Computed values

1. single Pt atom on freestanding pristine monolayer InSe, at the transition state for passing through: r²SCAN+rVV10 structural deformation energy of the sheet 1.15 eV
2. Ti/1H-WSe2 free-standing monolayer with a four-Se vacancy cluster made of two adjacent empty columns (one Ti atom), at the transition state for passing through: r²SCAN+rVV10 structural deformation energy of the sheet 2.88 eV
3. one Ta atom on free-standing monolayer 1T-SnS2 with two S vacancies, one in each face and as close as they can be, at the transition state for passing through: r²SCAN+rVV10 structural deformation energy of the sheet 6.03 eV
4. single Au atom on freestanding pristine monolayer 1H-WSe2, at the transition state for passing through: r²SCAN+rVV10 structural deformation energy of the sheet 6.10 eV
5. one Cu atom on free-standing pristine monolayer 1H-MoS2, at 2% biaxial tension, at the transition state for passing through: r²SCAN+rVV10 structural deformation energy of the sheet 3.39 eV
6. one Pt atom on free-standing pristine monolayer 1H-MoS2, at the transition state for passing through: r²SCAN+rVV10 structural deformation energy of the sheet 7.44 eV
7. one Fe atom on free-standing single-layer h-BN with a one-ring hole of six atoms, mono-H-terminated at its 6 rim atoms, at the transition state for passing through: r²SCAN+rVV10 (remark: a lower path may be missing) structural deformation energy of the sheet 0.91 eV
8. one Ca atom on a free-standing h-BN sheet, one layer thick, with a 21.8° grain boundary built from 5-7 dislocation cores with B-B bonds, at the transition state for passing through: r²SCAN+rVV10 structural deformation energy of the sheet 8.97 eV